transition-state theory on PBEsol with r²SCAN+rVV10's prefactor predicts that the Mg monomer at an A step (square microfacet) on Zn(0001) (remark: the same calculation in r2SCAN+rVV10 missed its lab check on barriers) has a Γ_edge per path for hops along the step foot at 25 °C of 1.1e+11 s⁻¹.